DFT results

HfPbGe2O8 (Cmm2) | LDA | mean electron effective mass: 0.23 m_e